[DFT-r2SCAN] CuMgCr4Se8 (space group F-43m, no. 216): Cu phonon band center = 126 1/cm, Mg phonon band center = 261 1/cm, Cr phonon band center = 210 1/cm, Se phonon band center = 153 1/cm